Calculations on MgRh₅ in P6̄2m, #189 with hybrid DFT (HSE06) yield a mean atomic volume of 13.9 Å³ per atom.
With DFT (r2SCAN), we obtain for TiMoRu₃Co₃ in P4mm, #99 a mean atomic volume of 12.7 Å³ per atom.